First-principles data

compound	system	functional	remark	electric quadrupole coupling constant C_Q of the O-17 nucleus [MHz]
low-density non-crystalline InGaZnO4 (mass density 5.24 g/cm³)	O atom (bonded to 2 In and 1 Ga; 3.76 Å from the defect) at an O vacancy holding one H (charge +1; as H on metal; the missing O was bonded to 2 Ga and 1 Zn; nearest metals Ga at 1.8 Å, Ga at 2.1 Å, Zn at 2.7 Å, In at 3.6 Å and In at 3.9 Å)	HSE06 on r2SCAN geometries	such values missed their lab check; a learned potential made the glass	5.93